r2SCAN+rVV10 run on SiP₂O₇ (space group P6₃/m) finished: crystal density = 2.94 g cm⁻³, energy relative to the most stable decomposition products = 13 meV per atom, crystal binding energy relative to isolated atoms = 5.70 eV per atom; vs expt.: SiP2O7 (AIII, monoclinic, P21/c): density = 3.046 g/cm³ (single crystal, X-ray density, X-ray diffraction)
r²SCAN run on CuSe (space group P6₃mc), (10-12) surface plane finished: surface energy γ = 0.37 J m⁻²
r²SCAN run on B2C3N6 (space group R-3c) finished: average electron effective mass = 0.41 m0
HSE06 run on BaTi₅O₁₁ (space group P2₁/c) finished: enthalpy of formation = -3.23 eV per atom
r²SCAN run on HfTiIn5 (space group Cmmm) finished: crystal density = 8.46 g cm⁻³, energy relative to the most stable decomposition products = 1 meV per atom, crystal binding energy relative to isolated atoms = 3.54 eV per atom, total DOS at the Fermi energy = 0.40 per eV per atom
r2SCAN+rVV10 run on BaSrSb (space group I4/mmm) finished: magnetization M = 0.00 μB/atom
r²SCAN run on Hf₂GeB₂ (space group P6₃/mmc) finished: magnetization M = 0.00 μB/atom
r²SCAN run on CaNb₃O₆ (space group Immm), (101) surface plane (remark: on (101), C next to Nb, H to O) finished: dissociation barrier of adsorbed CH₄ (r2SCAN) = 1.61 eV, E_a(CH₄(g) dissociative adsorption, r2SCAN) = 1.47 eV, energy of dissociatively adsorbed CH₄ with adjacent fragments, using the r²SCAN functional = 1.10 eV, r2SCAN transition-state energy for CH₄ dissociation = 1.47 eV
r2SCAN+rVV10 run on SrZnOS (space group P63mc) finished: magnetization M = 0.00 μB/atom
r2SCAN+rVV10 run on Al₃SbTe₃ (space group Cm), (20-1) surface plane (remark: may be polar) finished: surface energy γ = 0.59 J m⁻²
rev-vdW-DF2 run on PbS (space group P6₃/mmc) finished: enthalpy of formation = -0.57 eV per atom; vs expt.: PbS (Fm-3m): formation enthalpy = -100.4 kJ/mol (298 K)
RPA on RPBE's orbitals, for r2SCAN's lowest face run on MgVRuIr (space group F-43m) finished: E_surf (RPA) = 2.64 J m⁻²
r2SCAN+rVV10 run on K₂PdAs₂ (space group Cmcm) finished: enthalpy of formation = -0.61 eV per atom
r²SCAN run on PtSi (space group P2₁2₁2₁) finished: calculated E_g = 0.00 eV; vs expt.: PtSi (B31, Pnma): band gap = 0 eV (a metal, no gap)
HSE06 run on LaBiAl2O6 (space group R3) finished: calculated E_g = 4.59 eV
HSE06 run on La₂TaO₄(PO₄) (space group P2₁) finished: calculated E_g = 6.43 eV
r²SCAN run on TaNbSnC (space group R-3m) finished: rigidity modulus = 96 GPa, E-modulus = 242 GPa
r2SCAN+U+rVV10 run on Cu₂V₄O₁₁ (space group C2/m) finished: magnetization M = 0.00 μB/atom
r2SCAN+rVV10 run on Mg₂TiSnAs₄ (space group I-42m), (110) surface plane finished: surface energy γ = 0.72 J m⁻²
an optimally tuned hybrid with spin-orbit coupling run on K₂VSbS₅ (space group P2₁/m) finished: calculated E_g = 2.99 eV
r²SCAN run on Ni₃GaSb (space group P-6m2), (11-24) surface plane, spin-paired calculation finished: work function = 4.63 eV
r²SCAN run on ScZr2N3 (space group Immm) finished: magnetization M = 0.00 μB/atom
HSE06 run on YCuP₂S₆ (space group P2₁) finished: calculated lowest direct bandgap = 3.35 eV, calculated band gap with SOC = 3.30 eV
r²SCAN run on Ba₂CaLaRu₂Ta₂O₁₂ (space group P4₂/nnm) finished: average volume per atom = 12.9 Å³ per atom